DFT results

Q: What does r²SCAN+rVV10 and r²SCAN give for SeS [C2]?
A: The largest shear thickness coupling k2 is 7.5 %, the largest clamped film e31f is 0.20 C/m² and the largest harvesting figure is 0.69 GPa.

Q: What does r²SCAN+rVV10 and r²SCAN give for ZnIn<sub>2</sub>Te<sub>4</sub> [I-42m]?
A: The largest shear thickness coupling k2 is 1.0 %, the largest clamped film e31f is 0.18 C/m² and the largest harvesting figure is 0.3 GPa.

Task: estimate the DFT (r2SCAN) result for GeB<sub>4</sub>O<sub>7</sub> [Pmn2<sub>1</sub>].
Answer: largest shear thickness coupling k2 5.4 %, largest clamped film e31f 0.87 C/m² and largest harvesting figure 10.2 GPa

Task: estimate the DFT (r2SCAN) result for ordered Hg<sub>0.5</sub>Zn<sub>0.5</sub>S [Cm].
Answer: largest shear thickness coupling k2 5.0 %, largest clamped film e31f 0.52 C/m² and largest harvesting figure 2.3 GPa

Task: estimate the r²SCAN and HSE06 result for Ca2LaRuO6 [Pc].
Answer: largest shear thickness coupling k2 0.8 %, largest clamped film e31f 0.55 C/m² and largest harvesting figure 1.5 GPa

Q: What does r²SCAN+rVV10 and r²SCAN give for GaGeAsSe [P3m1]?
A: The largest shear thickness coupling k2 is 0.2 %, the largest clamped film e31f is 0.14 C/m² and the largest harvesting figure is 0.25 GPa.

Q: What does DFT (r2SCAN) give for ordered Hg<sub>0.25</sub>Zn<sub>0.75</sub>S [Pmn2<sub>1</sub>]?
A: The largest shear thickness coupling k2 is 1.6 %, the largest clamped film e31f is 0.33 C/m² and the largest harvesting figure is 1.1 GPa.

Task: estimate the r²SCAN+rVV10 and r²SCAN result for chalcopyrite LiInTe2 [I-42d].
Answer: largest shear thickness coupling k2 0.3 %, largest clamped film e31f 0.07 C/m² and largest harvesting figure 0.05 GPa

Q: What does r²SCAN+rVV10 and r²SCAN give for AgCdAlTe<sub>3</sub> [Cm]?
A: The largest shear thickness coupling k2 is 0.8 %, the largest clamped film e31f is 0.14 C/m² and the largest harvesting figure is 0.2 GPa.

Q: What does r²SCAN+U and HSE06 give for FeOF [Pmn2<sub>1</sub>]?
A: The largest shear thickness coupling k2 is 5.7 %, the largest clamped film e31f is 1.15 C/m² and the largest harvesting figure is 10.0 GPa.

Q: What does DFT (r2SCAN) give for K3B6O10Br [R3m]?
A: The largest shear thickness coupling k2 is 2.8 %, the largest clamped film e31f is 0.27 C/m² and the largest harvesting figure is 1.6 GPa.

Q: What does r²SCAN+rVV10 and r²SCAN give for Ba2CaBi2 [Cmc21]?
A: The largest shear thickness coupling k2 is 3.8 %, the largest clamped film e31f is 0.39 C/m² and the largest harvesting figure is 1.1 GPa.

Q: What does DFT (r2SCAN) give for CsAlF4 [P-62m]?
A: The largest shear thickness coupling k2 is 0.3 %, the largest clamped film e31f is 0.08 C/m² and the largest harvesting figure is 0.11 GPa.

Task: estimate the DFT (r2SCAN) result for Ba<sub>2</sub>TiOF<sub>6</sub> [Cc].
Answer: largest shear thickness coupling k2 4.6 %, largest clamped film e31f 0.41 C/m² and largest harvesting figure 1.5 GPa

Q: What does DFT (r2SCAN) give for Cu<sub>2</sub>InAlSe<sub>4</sub> [I-4]?
A: The largest shear thickness coupling k2 is 0.4 %, the largest clamped film e31f is 0.13 C/m² and the largest harvesting figure is 0.2 GPa.

Q: What does DFT (r2SCAN) give for CaAg<sub>2</sub>SiS<sub>4</sub> [I222]?
A: The largest shear thickness coupling k2 is 15.7 %, the largest clamped film e31f is 0.80 C/m² and the largest harvesting figure is 4.6 GPa.

Task: estimate the DFT (r2SCAN) result for B<sub>8</sub>O [Cm].
Answer: largest shear thickness coupling k2 0.3 %, largest clamped film e31f 0.20 C/m² and largest harvesting figure 0.61 GPa

Task: estimate the DFT (r2SCAN) result for Cs<sub>3</sub>B<sub>6</sub>H<sub>12</sub>Se<sub>4</sub>Br [P6<sub>3</sub>mc].
Answer: largest shear thickness coupling k2 0.3 %, largest clamped film e31f 0.03 C/m² and largest harvesting figure 0.02 GPa

Q: What does r²SCAN+rVV10 and r²SCAN give for beta-CdIn<sub>2</sub>Se<sub>4</sub> [I-4]?
A: The largest shear thickness coupling k2 is 2.8 %, the largest clamped film e31f is 0.27 C/m² and the largest harvesting figure is 0.79 GPa.

Task: estimate the r²SCAN and HSE06 result for Eu<sub>7</sub>Cl<sub>2</sub>F<sub>12</sub> [P-6].
Answer: largest shear thickness coupling k2 2.5 %, largest clamped film e31f 0.38 C/m² and largest harvesting figure 1.7 GPa

Task: estimate the r²SCAN+rVV10 and r²SCAN result for chalcopyrite MgGeSb<sub>2</sub>.
Answer: largest shear thickness coupling k2 0.1 %, largest clamped film e31f 0.05 C/m² and largest harvesting figure 0 GPa

Q: What does r²SCAN+rVV10 and HSE06 give for Na<sub>6</sub>MnSe<sub>4</sub> [P6<sub>3</sub>mc]?
A: The largest shear thickness coupling k2 is 5.1 %, the largest clamped film e31f is 0.31 C/m² and the largest harvesting figure is 1.3 GPa.

Task: estimate the r²SCAN+rVV10 and r²SCAN result for AgInGeTe<sub>4</sub> [I-4].
Answer: largest shear thickness coupling k2 0.9 %, largest clamped film e31f 0.17 C/m² and largest harvesting figure 0.26 GPa

Q: What does r²SCAN+rVV10 and HSE06 give for NbP<sub>2</sub>Se<sub>6</sub> [P1]?
A: The largest shear thickness coupling k2 is 1.3 %, the largest clamped film e31f is 0.28 C/m² and the largest harvesting figure is 0.55 GPa.

Task: estimate the DFT (r2SCAN) result for CaTiSi<sub>2</sub>O<sub>7</sub> [C2].
Answer: largest shear thickness coupling k2 26.7 %, largest clamped film e31f 3.04 C/m² and largest harvesting figure 45.3 GPa

Q: What does DFT (r2SCAN) give for ordered Mg<sub>0.125</sub>Zn<sub>0.875</sub>O [P3m1]?
A: The largest shear thickness coupling k2 is 15.6 %, the largest clamped film e31f is 1.32 C/m² and the largest harvesting figure is 19.7 GPa.

Q: What does DFT (r2SCAN) give for B4 MgS?
A: The largest shear thickness coupling k2 is 9.5 %, the largest clamped film e31f is 0.56 C/m² and the largest harvesting figure is 4.9 GPa.

Q: What does DFT (r2SCAN) give for MgZnO2 [I-42d]?
A: The largest shear thickness coupling k2 is 11.9 %, the largest clamped film e31f is 0.79 C/m² and the largest harvesting figure is 10.2 GPa.

Task: estimate the DFT (r2SCAN) result for Cd<sub>5</sub>(BO<sub>3</sub>)<sub>3</sub>Cl [Cm].
Answer: largest shear thickness coupling k2 12.5 %, largest clamped film e31f 1.63 C/m² and largest harvesting figure 20.2 GPa

Q: What does r²SCAN+rVV10 and r²SCAN give for ZnIn<sub>2</sub>Se<sub>3</sub>S [P1]?
A: The largest shear thickness coupling k2 is 2.2 %, the largest clamped film e31f is 0.27 C/m² and the largest harvesting figure is 0.8 GPa.

Task: estimate the r²SCAN+rVV10 and r²SCAN result for hexagonal BaBr<sub>2</sub>.
Answer: largest shear thickness coupling k2 13.7 %, largest clamped film e31f 0.62 C/m² and largest harvesting figure 4.5 GPa

Task: estimate the DFT (r2SCAN) result for Cu<sub>2</sub>MgGeSe<sub>4</sub> [I-42m].
Answer: largest shear thickness coupling k2 0.1 %, largest clamped film e31f 0.07 C/m² and largest harvesting figure 0 GPa